DFT results

Mg5Sc3 (I4/mmm), (100) surface, 12.6 Å film by r²SCAN -> surface energy per unit area 1.08 J m⁻²
CaZn2Al2 (P4/nmm), (110) face, 4.1 Å film by HSE06 (remark: doubtful: it includes the strain energy of another functional's geometry) -> surface energy per unit area 1.00 J m⁻²
In2SnS (I-42d), (110) face, 4.4 Å film by PET-OMat-S (machine-learned potential) -> surface energy per unit area 0.23 J m⁻²
LaRuIrP2 (P4/nmm), (100) face, 6.3 Å film by PET-OMAD-S (machine-learned potential) -> surface energy per unit area 1.40 J m⁻²